Simulation summary

Calculations on an O atom (bonded to 3 In and 1 Ga; 3.61 Å from the defect) at an O vacancy holding one H (charge +1; as H on metal; the missing O was bonded to 1 In and 3 Zn; nearest metals Zn at 1.9 Å, Zn at 2.0 Å, In at 2.0 Å, Zn at 2.8 Å and Zn at 3.3 Å) in amorphous InGaZnO4 with LAK on r²SCAN geometries (remark: such values missed their lab check; a learned potential made the glass; includes a lasting rearrangement of the glass) yield a C_Q(¹⁷O) of -1.53 MHz.

Calculations on an O atom (bonded to 1 In and 2 Ga; 3.89 Å from the defect) at an O vacancy holding one H (charge +1; as H on metal; the missing O was bonded to 1 In, 1 Ga and 1 Zn; nearest metals Ga at 1.8 Å, In at 2.3 Å, Zn at 2.6 Å, Ga at 3.3 Å and Zn at 3.5 Å) in a-In–Ga–Zn–O with cation ratio In:Ga:Zn = 2:1:1 with HSE06 on r²SCAN geometries (remark: such values missed their lab check; a learned potential made the glass) yield a C_Q(¹⁷O) of 5.29 MHz.

Calculations on an O atom (bonded to 2 In and 2 Ga; to 2 In and 1 Ga without the defect; 2.31 Å from the defect) at an O vacancy (charge +2; the missing O was bonded to 1 In, 2 Ga and 1 Zn; nearest metals Zn at 2.0 Å, In at 2.1 Å, Ga at 2.2 Å, Ga at 2.3 Å and In at 3.7 Å) in a-In–Ga–Zn–O with cation ratio In:Ga:Zn = 3:1:2 with HSE06 on r²SCAN geometries (remark: such values missed their lab check; a learned potential made the glass; includes a lasting rearrangement of the glass) yield a C_Q(¹⁷O) of 5.11 MHz.

Calculations on an O atom (bonded to 2 In and 1 Ga; 3.48 Å from the defect) at interstitial H (charge +1; as a hydroxyl; nearest metals Ga at 2.5 Å, Ga at 2.6 Å, In at 2.9 Å, In at 3.3 Å and Zn at 3.5 Å) in a-In–Ga–Zn–O with cation ratio In:Ga:Zn = 1:3:2 with HSE06 on r²SCAN geometries (remark: such values missed their lab check; a learned potential made the glass) yield a C_Q(¹⁷O) of 3.96 MHz.

Calculations on an O atom (bonded to 1 In, 1 Ga and 1 Zn; 2.43 Å from the defect) at interstitial H (charge -1; as a hydroxyl; nearest metals Zn at 2.3 Å, Zn at 2.5 Å, In at 2.5 Å, In at 2.8 Å and Ga at 3.0 Å) in a-In–Ga–Zn–O with cation ratio In:Ga:Zn = 3:1:1 with HSE06 on r²SCAN geometries (remark: such values missed their lab check; a learned potential made the glass; metals trap two of the electrons, and in HSE06 such forms are almost never as stable as charge +1; includes a lasting rearrangement of the glass) yield a C_Q(¹⁷O) of -3.86 MHz.

Calculations on an O atom (bonded to 1 In, 1 Ga and 1 Zn; 2.30 Å from the defect) at interstitial H (charge +1; as a hydroxyl; nearest metals Zn at 2.5 Å, In at 2.6 Å, Ga at 2.6 Å, In at 3.3 Å and Ga at 3.4 Å) in a-In–Ga–Zn–O with cation ratio In:Ga:Zn = 4:2:3 with DFT-r2SCAN (remark: such values missed their lab check; a learned potential made the glass; includes a lasting rearrangement of the glass) yield a C_Q(¹⁷O) of 4.01 MHz and a quadrupolar asymmetry parameter ηQ of 0.73.

With HSE06 on r²SCAN geometries, we obtain for an O atom (bonded to 3 Ga at 1.85 to 1.92 Å) in amorphous In-Ga oxide (In:Ga = 1:2) (defect-free, quenched sample 2) (remark: such values missed their lab check; a learned potential made the glass) a C_Q(¹⁷O) of 5.89 MHz.

Calculations on an O atom (bonded to 1 In, 1 Ga and 1 Zn; 3.77 Å from the defect) at an O vacancy holding one H (charge +1; as H on metal; the missing O was bonded to 2 In, 1 Ga and 1 Zn; nearest metals In at 1.8 Å, Zn at 2.2 Å, Ga at 2.2 Å, In at 2.5 Å and Zn at 3.4 Å) in a-In–Ga–Zn–O with cation ratio In:Ga:Zn = 1:3:6 with HSE06 on r²SCAN geometries (remark: such values missed their lab check; a learned potential made the glass; includes a lasting rearrangement of the glass) yield a C_Q(¹⁷O) of 6.69 MHz.

Calculations on an O atom (bonded to 2 In, 1 Ga and 1 Zn; 3.03 Å from the defect) at interstitial H (charge +1; as a hydroxyl; nearest metals Ga at 2.3 Å, Ga at 2.5 Å, Ga at 2.6 Å, In at 2.7 Å and In at 3.5 Å) in a-In–Ga–Zn–O with cation ratio In:Ga:Zn = 2:2:1 with DFT-r2SCAN (remark: such values missed their lab check; a learned potential made the glass; includes a lasting rearrangement of the glass) yield a C_Q(¹⁷O) of -3.28 MHz and a quadrupolar asymmetry parameter ηQ of 0.74.

Calculations on an O atom (bonded to 1 In and 3 Zn at 1.98 to 2.27 Å) in a-In–Ga–Zn–O with cation ratio In:Ga:Zn = 1:1:4 (pristine structure from quench run 4) with DFT-r2SCAN (remark: such values missed their lab check; a learned potential made the glass; the sign means little, as η is near 1) yield a C_Q(¹⁷O) of -2.12 MHz and a quadrupolar asymmetry parameter ηQ of 1.